DFT results

When a surface Co atom (bonded to 9 Co, and to Br of the adsorbate; 0.1 Å above the adsorbate-free surface's top heavy atom; one of 6 alike) beside reacted Br2 (split into 2 × Br (on Co)) on adsorbate-free Co (0001) facet (coverage 1.19 per nm²) is calculated with r2SCAN ΔSCF on r2SCAN+rVV10 geometries (remark: its calibration, in a metal, may not carry over; other products may be lower; about the mean of a spin-split line), the Co 2p3/2 core-level binding energy (CLBE, Fermi-level reference, aligned to one measured peak) is 778.26 eV.